r2SCAN+rVV10 predicts that a single W adatom at an A step (with a square microfacet) of Ag(111) (remark: the adatom is metastable, as it's lower once it enters or rearranges the surface) has a distance to the nearest Ag atom (at the step's foot) of 2.76 Å, a Bader charge (at the step's foot) of 0.35 e and a magnitude of its Hirshfeld spin moment (at the step's foot) of 3.80 μB.